First-principles data

Q: What does r2SCAN meta-GGA give for amorphous Si71Al18B11 oxide (remark: a learned potential made the glass)?
A: The static dielectric constant ε0 is 4.47.

Q: What does r²SCAN+rVV10 give for amorphous Hf₀.₅₈Al₀.₄₂O₀.₇₂N₀.₇₂ (remark: a learned potential made the glass)?
A: The gravimetric density is 7.692 g/cm³, the tensile modulus is 172 GPa, the cation coordination number (mean) is 5.16, the bond length (mean) is 2.037 Å and the formation energy per atom is -2.50 eV per atom.

Task: estimate the r²SCAN with HSE06's shift result for amorphous Y₀.₇₁Hf₀.₂₉O₀.₇₉N₀.₅₇ (remark: a learned potential made the glass).
Answer: theoretical Tauc band gap 3.38 eV and RI at 633 nm 2.310

Task: estimate the r2SCAN meta-GGA result for amorphous In₂O₃-Ga₂O₃-SiO₂ (molar ratio 75.2:15.2:9.5) (remark: a learned potential made the glass).
Answer: static dielectric constant ε0 15.2